First-principles data

Calculations on Fe4 Hf3 Ni2 Ti3 (No. 139) with DFT (LDA) (remark: doubtful: it includes the strain energy of another functional's geometry) yield a formation energy referenced to the P4/mmm phases of Hf3Fe2Ni and Ti3Fe2Ni of 28.71 meV per atom.